Computed values

Crystal; Space group; Case; Theory; Remark; Result
amorphous In-Ga-Zn oxide (In:Ga:Zn = 2:3:1); -; 24 In atoms, defect-free, quenched sample 7; r2SCAN; "not checked against measurements; a learned potential made the glass"; "average initial-state In 1s binding energy shift of the 12 atoms coordinated by 5 O, relative to the average over all In atoms 0.01 eV; average initial-state In 1s binding energy shift of the 10 atoms coordinated by 6 O, relative to the average over all In atoms -0.01 eV"
ditungsten nitride; I4_1/amd, tetragonal; Co(N) center; r2SCAN; "not checked against measurements; the host's order may not be its lowest; the ideal crystal is unstable in this method"; solution energy of Co relative to bulk Co and N2 4.30 eV